Simulation summary

r2SCAN+rVV10 run on α-cristobalite SiO2(101) surface with 4.9 single silanol groups per nm², C atom (bonded to 3 H and C; one of 6 alike) of intact adsorbed La(iPrCp)3, θ = 0.61 nm⁻² finished: bond distance R(C–H) = 1.09 Å, interatomic distance between bonded C atoms = 1.53 Å, vertical distance above the highest heavy atom of the adsorbate-free surface = 5.0 Å